- Na2LiAgSe2 [Ibam]: DFT (r2SCAN) d_NN(Li–Se) 2.62 angstrom, d_NN(Ag–Se) 2.76 angstrom, d_NN(Na–Se) 2.94 angstrom
- ScTi3 [P63/mmc]: DFT (r2SCAN) Ti–Ti nearest-neighbor distance 2.90 angstrom, d_NN(Sc–Ti) 2.97 angstrom
- KHC5O4S2 [P2_1/c]: r²SCAN+rVV10 d_NN(H–O) 1.09 angstrom, d_NN(C–O) 1.23 angstrom, C–C nearest-neighbor distance 1.35 angstrom, d_NN(C–S) 1.74 angstrom, d_NN(K–O) 2.67 angstrom
- In2AuCuSe4 [I-42m]: r²SCAN+rVV10 d_NN(Cu–Se) 2.39 angstrom, d_NN(Au–Se) 2.60 angstrom, d_NN(In–Se) 2.62 angstrom
- PmPr2Cs3Se6 [C2/m]: r²SCAN+rVV10 d_NN(Pm–Se) 2.97 angstrom, d_NN(Pr–Se) 3.00 angstrom, d_NN(Cs–Se) 3.58 angstrom
- PtPd2Y3 [P2_1/m]: DFT (r2SCAN) Pd–Pd nearest-neighbor distance 2.87 angstrom, d_NN(Y–Pd) 2.87 angstrom, d_NN(Pd–Pt) 2.91 angstrom, d_NN(Y–Pt) 2.91 angstrom
- Ga3Ni2Co3 [Pm]: DFT (r2SCAN) d_NN(Co–Ga) 2.43 angstrom, d_NN(Ni–Ga) 2.45 angstrom, Co–Co nearest-neighbor distance 2.47 angstrom
- Ti4VBi2 [I4/mcm]: DFT (r2SCAN) d_NN(Ti–V) 2.57 angstrom, d_NN(Ti–Bi) 2.91 angstrom
- La2RhIr [Amm2]: DFT (r2SCAN) d_NN(Rh–Ir) 2.86 angstrom, d_NN(La–Ir) 2.96 angstrom, d_NN(La–Rh) 2.96 angstrom
- GaFeMoC [P-3m1]: DFT (r2SCAN) d_NN(Fe–C) 1.96 angstrom, d_NN(Mo–C) 2.11 angstrom, d_NN(Fe–Ga) 2.60 angstrom
- SrCs6Br8 [R-3]: r²SCAN+rVV10 d_NN(Sr–Br) 3.05 angstrom, d_NN(Cs–Br) 3.59 angstrom
- SbP4O12 [P21]: DFT (r2SCAN) d_NN(P–O) 1.45 angstrom, d_NN(Sb–O) 2.02 angstrom
- V5Cr2Li5O12 [P1]: r²SCAN+U d_NN(V–O) 1.98 angstrom, d_NN(Cr–O) 1.99 angstrom, d_NN(Li–O) 2.01 angstrom
- In2PtRu [P4/mmm]: DFT (r2SCAN) d_NN(Pt–In) 2.81 angstrom, d_NN(Ru–In) 2.81 angstrom
- NaMgIn2Br5 [Cmc21]: r²SCAN+rVV10 d_NN(Mg–Br) 2.70 angstrom, d_NN(Na–Br) 2.74 angstrom, d_NN(In–Br) 3.12 angstrom
- Cu2YB2C [I4/mmm]: DFT (r2SCAN) d_NN(B–C) 1.46 angstrom, d_NN(Cu–B) 2.19 angstrom, d_NN(Y–C) 2.50 angstrom
- Zn10Ag2Mg [Fmmm]: DFT (r2SCAN) Zn–Zn nearest-neighbor distance 2.53 angstrom, d_NN(Ag–Zn) 2.62 angstrom, d_NN(Mg–Zn) 3.08 angstrom
- KTiSn2Cl8 [P2/m]: r²SCAN+U+rVV10 d_NN(Ti–Cl) 2.40 angstrom, d_NN(Sn–Cl) 2.71 angstrom, d_NN(K–Cl) 2.97 angstrom
- Zn17Pu2 [R-3m]: DFT (r2SCAN) Zn–Zn nearest-neighbor distance 2.54 angstrom, d_NN(Pu–Zn) 3.09 angstrom
- NiCuZn4 [C2/m]: DFT (r2SCAN) d_NN(Ni–Zn) 2.48 angstrom, d_NN(Cu–Zn) 2.52 angstrom
- C6H6BrCdNO3 [P-1]: r²SCAN+rVV10 d_NN(H–O) 0.97 angstrom, d_NN(H–C) 1.08 angstrom, d_NN(C–O) 1.25 angstrom, d_NN(N–C) 1.33 angstrom, C–C nearest-neighbor distance 1.39 angstrom, d_NN(N–Cd) 2.28 angstrom
- (C6H10N2)(ClO4)2 [P-1]: r²SCAN+rVV10 d_NN(H–N) 1.03 angstrom, d_NN(C–H) 1.08 angstrom, C–C nearest-neighbor distance 1.38 angstrom, d_NN(O–Cl) 1.44 angstrom
- InZnAg14 [Amm2]: DFT (r2SCAN) Ag–Ag nearest-neighbor distance 2.87 angstrom, d_NN(Ag–In) 2.88 angstrom, d_NN(Ag–Zn) 2.88 angstrom
- Bi4Ga2In3 [C2/m]: r²SCAN+rVV10 d_NN(Ga–Bi) 2.87 angstrom, d_NN(In–Bi) 3.08 angstrom, d_NN(In–Ga) 3.16 angstrom
- NdTl2KBr6 [R3]: r²SCAN+rVV10 d_NN(Nd–Br) 2.88 angstrom, d_NN(K–Br) 3.15 angstrom, d_NN(Tl–Br) 3.27 angstrom
- ZnY4S3 [I4/mmm]: DFT (r2SCAN) d_NN(Y–S) 2.77 angstrom, d_NN(Y–Zn) 2.81 angstrom
- Ag2PdBa8 [C2/m]: DFT (r2SCAN) d_NN(Ba–Pd) 3.15 angstrom, d_NN(Ba–Ag) 3.37 angstrom
- Pd4Zn [Fdd2]: DFT (r2SCAN) d_NN(Pd–Zn) 2.59 angstrom
- FeMg3Ca3NaSi8O24 [P2]: r²SCAN+U d_NN(Si–O) 1.58 angstrom, d_NN(Fe–O) 1.95 angstrom, d_NN(Mg–O) 2.04 angstrom, d_NN(Ca–O) 2.33 angstrom, d_NN(Na–O) 2.38 angstrom
- Ir3B2 [Imma]: DFT (r2SCAN) d_NN(Ir–B) 2.06 angstrom
- PuK5F9 [Cmc2_1]: r²SCAN+U d_NN(Pu–F) 2.24 angstrom, d_NN(K–F) 2.57 angstrom
- RhRuCr2 [Pmmn]: DFT (r2SCAN) d_NN(Cr–Ru) 2.60 angstrom, d_NN(Cr–Rh) 2.62 angstrom